Computed values

According to DFT-r2SCAN, the point defect Zn_Ga (6-fold site) in Ni6Ga8Al in R-3 (1/16 substitution) has a ΔE_sub of 0.36 eV.

According to DFT-HSE06, O substituting for N (site 1 of 2) in Zr4AlN3 in P63/mmc (1 in 18) has a ΔE_sub of -1.24 eV.

At the DFT-r2SCAN level, Cl substituting for O (site 4 of 5) in NaNb3O8 in Pmmn (1 in 32) shows a ΔE_sub of 4.33 eV.

At the DFT-HSE06 level, Hg substituting for Au in Mg2PdAu4Zn in P4/mmm (1 in 16) shows a ΔE_sub of 0.43 eV.

According to rev-vdW-DF2, the point defect Hf_La (next to 12 Ge) in La2IrGe3 in P6/mmm (1/8 substitution) has a ΔE_sub of 2.36 eV.

At the DFT (LDA) level, the point defect Te_Mg (4-fold site) in Mg2SiO4 in Cmc21 (1/20 substitution) (remark: doubtful: it includes the strain energy of another functional's geometry) shows a ΔE_sub of 8.91 eV.

According to DFT-HSE06, Zn substituting for Ga (site 2 of 5) in InGa5N5As in Cm (1 in 15) (remark: doubtful: it includes the strain energy of another functional's geometry) has a ΔE_sub of 0.36 eV.

According to DFT-HSE06, the point defect Y_In in blue gold (AuIn2) (1/16 substitution) (remark: doubtful) has a ΔE_sub of -1.04 eV.

According to DFT-HSE06, Mg substituting for Sr in BaSr2Ca3 in P4/mmm (1 in 8) (remark: doubtful: it includes the strain energy of another functional's geometry) has a ΔE_sub of 0.07 eV.

At the PET-MAD-S 1.6 (machine-learned potential) level, the point defect Sb_Ge (site 1 of 5) in Sn3Si5C3Ge5 in Pm (1/10 substitution) shows a ΔE_sub of 0.92 eV.

According to DFT-r2SCAN, a vanadium atom occupying a Cr lattice site in CrCuAl2 in P4/mmm (1/8 substitution) (remark: doubtful: it relaxed to a cell whose proportions differ from the given one's by over 8%) has a ΔE_sub of -0.42 eV.

At the PET-OMat-S+D3(BJ) (machine-learned potential) level, the point defect As_Te (site 1 of 3) in MgTe in R3m (1/21 substitution) shows a ΔE_sub of 1.18 eV.

According to r2SCAN+SOC, the point defect Ga_Zn in Ca2Ag5Zn2 in P4/mmm (1/8 substitution) (remark: doubtful: it includes the strain energy of another functional's geometry) has a ΔE_sub of -0.25 eV.

At the DFT-HSE06 level, the point defect Zn_Ta (6-fold site) in Ta3B2 in P4/mbm (1/18 substitution) shows a ΔE_sub of 4.05 eV.

At the DFT-HSE06 level, Al substituting for Ga (site 1 of 6) in InGa6P7 in R3m (1 in 18) (remark: doubtful: it includes the strain energy of another functional's geometry) shows a ΔE_sub of -0.44 eV.

According to SOGGA, the point defect Pd_In in InSb (1/16 substitution) (remark: doubtful) has a ΔE_sub of 0.50 eV.